| Formula | Case | Functional | Remark | Result |
|---|---|---|---|---|
| dissociation of adsorbed Co(CH₂CHCH₂)(CO)₃ into adsorbed Co(CH₂CHCH)(CO)₃ and H on Co(0001) | - | harmonic transition-state theory on rev-vdW-DF2 | this method missed its lab check on barriers; a ligand is bound by another atom than usual; it probably has a faster way to split | log10 of the forward rate constant in s⁻¹ (200 °C) 9.1; log10 of the forward rate constant in s⁻¹ (300 °C) 9.8; log10 of the forward rate constant in s⁻¹ (400 °C) 10.3 |
| Langmuir–Hinshelwood step H₂* + O* → OH* + H* on Al/Ru-terminated RuAl(110) | - | harmonic transition-state theory on rev-vdW-DF2 | this method missed its lab check on barriers; DFT didn't follow the whole path | log10 of the forward rate constant in s⁻¹ (200 °C, per site at unit coverages) -1.2; log10 of the forward rate constant in s⁻¹ (300 °C, per site at unit coverages) 1.3; log10 of the forward rate constant in s⁻¹ (400 °C, per site at unit coverages) 3.0; log10 of the backward rate constant in s⁻¹ (300 °C, per site at unit coverages) 2.8 |
| the reaction SiH3Cl* → SiH3* + Cl* on Si-terminated tetragonal MoSi2(112) precovered with 4.0 N(CH3)2 per nm² | 1.24 nm² cell | harmonic transition-state theory on rev-vdW-DF2 | this method missed its lab check on clean surfaces' barriers; the barrier may be too low, as DFT didn't follow the whole path | log10 of the forward rate constant in s⁻¹ (200 °C) -3.3; log10 of the forward rate constant in s⁻¹ (300 °C) -0.6; log10 of the forward rate constant in s⁻¹ (400 °C) 1.3; log10 of the reaction probability per collision from the gas (300 °C, if the layer doesn't block it) -13.5 |
| loss of one H atom from adsorbed CH₃CH₂OH to the Mo(110) surface, leaving CH₃CH₂O* and H*, at a CH₂CHCH₂ precoverage of 2.7 per nm² | 1.12 nm² of surface per periodic cell | harmonic transition-state theory on optB88-vdW//rev-vdW-DF2 | the same calculation in rev-vdW-DF2 missed its lab check on clean surfaces' barriers | log10 of the forward rate constant in s⁻¹ (200 °C) 11.9; log10 of the forward rate constant in s⁻¹ (300 °C) 12.1; log10 of the forward rate constant in s⁻¹ (400 °C) 12.2; log10 of the backward rate constant in s⁻¹ (300 °C, per site at unit coverages) -2.1 |
| W(110) surface reaction step WO₂Cl₂(s) + Si(CH₃)₃(s) → WO₂Cl(s) + SiCl(CH₃)₃(s), with (s) denoting an adsorbed surface species | - | harmonic transition-state theory on RPBE//rev-vdW-DF2 | a pose with a barely broken bond is lower; an earlier saddle may be higher | log10 of the forward rate constant in s⁻¹ (200 °C, per site at unit coverages) -1.3; log10 of the forward rate constant in s⁻¹ (300 °C, per site at unit coverages) 1.5; log10 of the forward rate constant in s⁻¹ (400 °C, per site at unit coverages) 3.4 |
| reaction HI* → H* + I* on Ru(0001) precovered with 1.3 hfac per nm² | 1.59 nm² cell, hfac: hexafluoroacetylacetonate | harmonic transition-state theory on optB88-vdW//rev-vdW-DF2 | the same calculation in rev-vdW-DF2 missed its lab check on clean surfaces' barriers; the saddle is mainly another motion than the bond's breaking | log10 of the forward rate constant in s⁻¹ (200 °C) 12.1; log10 of the forward rate constant in s⁻¹ (300 °C) 12.3; log10 of the forward rate constant in s⁻¹ (400 °C) 12.4; log10 of the backward rate constant in s⁻¹ (300 °C, per site at unit coverages) -5.7 |
| HfI₂ + H → HfI + HI reaction with all species adsorbed on Hf/N-terminated HfN(100) | - | harmonic transition-state theory on rev-vdW-DF2 | this method missed its lab check on barriers; freeing the products takes more than this barrier; a reactant or product has no intact minimum | log10 of the forward rate constant in s⁻¹ (200 °C, per site at unit coverages) -18.3; log10 of the forward rate constant in s⁻¹ (300 °C, per site at unit coverages) -12.8; log10 of the forward rate constant in s⁻¹ (400 °C, per site at unit coverages) -8.9 |
| reaction chd* → cyclo[CH2CHCHCHCHCH]* + H* on Si/Ti-terminated C54-TiSi2(131) (axes a < b < c) | chd: 1,3-cyclohexadiene | harmonic transition-state theory on optB88-vdW//rev-vdW-DF2 | the same calculation in rev-vdW-DF2 missed its lab check on barriers | log10 of the forward rate constant in s⁻¹ (200 °C) 7.5; log10 of the forward rate constant in s⁻¹ (300 °C) 8.4; log10 of the forward rate constant in s⁻¹ (400 °C) 9.0; log10 of the backward rate constant in s⁻¹ (300 °C, per site at unit coverages) 9.3; log10 of the reaction probability per collision from the gas (300 °C) 0.0 |
| cyclo[C(CH₂CH₃)CH₂CH₂CHCH]* splitting into EtCpH* and H* on (100)-oriented Rh | EtCpH: 1-ethylcyclopentadiene | harmonic transition-state theory on rev-vdW-DF2 | this method missed its lab check on barriers | log10 of the forward rate constant in s⁻¹ (200 °C) 12.1; log10 of the forward rate constant in s⁻¹ (300 °C) 12.2; log10 of the forward rate constant in s⁻¹ (400 °C) 12.3; log10 of the backward rate constant in s⁻¹ (300 °C, per site at unit coverages) 7.2 |
| SiH₃N(CH₃)₂* dissociation to N(CH₃)₂* and SiH₃* on Si-precovered, Si-terminated TaSi₂(10-12) (11.8 added atoms/nm²) | 1.53 nm² of surface per periodic cell | harmonic transition-state theory on r2SCAN+rVV10//rev-vdW-DF2 | the same calculation in rev-vdW-DF2 missed its lab check on clean surfaces' barriers | log10 of the forward rate constant in s⁻¹ (200 °C) 7.3; log10 of the forward rate constant in s⁻¹ (300 °C) 8.1; log10 of the forward rate constant in s⁻¹ (400 °C) 8.8; log10 of the backward rate constant in s⁻¹ (300 °C, per site at unit coverages) -0.4; log10 of the reaction probability per collision from the gas (300 °C) -0.1 |
| reaction Ir(hfac)(CO)2* → Ir(CO)2* + hfac* on Ir(211) precovered with 2.2 Si per nm² | 1.82 nm² cell, hfac: hexafluoroacetylacetonate | harmonic transition-state theory on RPBE//rev-vdW-DF2 | the barrier may be too high, as the path starts above the reactants' lowest state; the saddle has no imaginary mode on a rigid slab; may be too fast, as any rise to the separated fragments isn't counted | log10 of the forward rate constant in s⁻¹ (200 °C) 0.6; log10 of the forward rate constant in s⁻¹ (300 °C) 2.6; log10 of the forward rate constant in s⁻¹ (400 °C) 4.0; log10 of the reaction probability per collision from the gas (300 °C) -10.0 |
| the reaction Pt(CH3)3(Cp)* → Pt(CH2)(CH3)2(Cp)* + H* on Si-terminated PtSi(011) (axes b < a < c) precovered with 5.7 Cl per nm² | 1.58 nm² cell | harmonic transition-state theory on rev-vdW-DF2 | this method missed its lab check on clean surfaces' barriers; the surface itself rearranges; the layer rearranges into a higher form than its reference, and a lower one may exist; may be too fast, as any rise to the separated fragments isn't counted | log10 of the forward rate constant in s⁻¹ (200 °C) -16.7; log10 of the forward rate constant in s⁻¹ (300 °C) -11.8; log10 of the forward rate constant in s⁻¹ (400 °C) -8.4; log10 of the reaction probability per collision from the gas (300 °C, if the layer doesn't block it) -26.2 |
| reaction Ni(iPr-amd)2* → Ni(CH3CH(CH2)NC(CH3)NCH(CH3)CH3)(iPr-amd)* + H* on Al/Ni-terminated NiAl(110) precovered with 12.2 Al per nm² | 1.64 nm² cell, iPr-amd: N,N'-diisopropylacetamidinate | harmonic transition-state theory on optB88-vdW//rev-vdW-DF2 | the same calculation in rev-vdW-DF2 missed its lab check on clean surfaces' barriers; the surface itself rearranges; may be too fast, as any rise to the separated fragments isn't counted | log10 of the forward rate constant in s⁻¹ (200 °C) 0.5; log10 of the forward rate constant in s⁻¹ (300 °C) 2.7; log10 of the forward rate constant in s⁻¹ (400 °C) 4.2; log10 of the reaction probability per collision from the gas (300 °C) 0.0 |
| the reaction HfCl4* + SiCl3* → HfCl3* + SiCl4* on Si-terminated HfSi(210) (axes b < c < a) | - | harmonic transition-state theory on rev-vdW-DF2 | this method missed its lab check on barriers; further bonds break past the saddle | log10 of the forward rate constant in s⁻¹ (200 °C, per site at unit coverages) -11.0; log10 of the forward rate constant in s⁻¹ (300 °C, per site at unit coverages) -6.5; log10 of the forward rate constant in s⁻¹ (400 °C, per site at unit coverages) -3.4; log10 of the backward rate constant in s⁻¹ (300 °C, per site at unit coverages) 13.1 |
| elementary step SiH₃Br* → SiH₃* + Br* on the Si-terminated ZrSi₂(021) surface, axes c < a < b | - | harmonic transition-state theory on optB88-vdW//rev-vdW-DF2 | the same calculation in rev-vdW-DF2 missed its lab check on barriers | log10 of the forward rate constant in s⁻¹ (200 °C) 10.5; log10 of the forward rate constant in s⁻¹ (300 °C) 10.7; log10 of the forward rate constant in s⁻¹ (400 °C) 10.9; log10 of the backward rate constant in s⁻¹ (300 °C, per site at unit coverages) -2.9; log10 of the reaction probability per collision from the gas (300 °C) -0.9 |
| the reaction CH3CHCH3* → CH3CCH3* + H* on Al/Cu-terminated θ-CuAl2(101) | - | harmonic transition-state theory on RPBE//rev-vdW-DF2 | - | log10 of the forward rate constant in s⁻¹ (200 °C) -1.2; log10 of the forward rate constant in s⁻¹ (300 °C) 1.2; log10 of the forward rate constant in s⁻¹ (400 °C) 2.9; log10 of the backward rate constant in s⁻¹ (300 °C, per site at unit coverages) 7.3 |